First-principles data

Q: What does harmonic transition-state theory on rev-vdW-DF2 give for the surface reaction BH3_ads → BH2_ads + H_ads on Ru(0001) with 5.9 × 10¹⁴ cm⁻² of preadsorbed Cl (supercell area of 1.02 nm²) (remark: this method missed its lab check on clean surfaces' barriers; any barrier to entering the layer is left out)?
A: The log10 γ (reaction probability per gas-phase collision with the surface, no blocking by the layer, 300 °C) is 0.0.

Q: What does harmonic transition-state theory on rev-vdW-DF2 give for the reaction Mo(CH2CHCH2)Cp(CO)2* → Mo(CH2CHCH2)(CO)2* + (Cp)* on Mo(110) precovered with 4.6 H per nm² (supercell area of 1.75 nm²) (remark: this method missed its lab check on clean surfaces' barriers; may be too fast, as any rise to the separated fragments isn't counted; DFT didn't follow the whole path)?
A: The log10 γ (reaction probability per gas-phase collision with the surface, no blocking by the layer, 300 °C) is 0.0.